Computed values

compound  system  functional  remark  nuclear quadrupole coupling constant C_Q of ⁷¹Ga [MHz]
amorphous InGaZnO4 (cooled at 270 K/ps)  Ga atom (bonded to 4 O; 3.47 Å from the defect) at an O vacancy holding one H (charge -1; as H on metal; the missing O was bonded to 1 In and 3 Zn; nearest metals In at 1.6 Å, In at 1.8 Å, Zn at 2.0 Å, Zn at 3.6 Å and In at 3.9 Å)  HSE06 on r²SCAN geometries  such values missed their lab check; a learned potential made the glass; metals trap two of the electrons, and in HSE06 such forms are almost never as stable as charge +1; includes a lasting rearrangement of the glass  -11.3